DFT results

| Formula | Symmetry | Functional | Result |
|---|---|---|---|
| Ba3N2 | #167 | r2SCAN+rVV10 | volume per atom 26.0 Å³/atom |
| Be3P2 | #122 | DFT-HSE06 | calculated smallest direct gap 1.39 eV |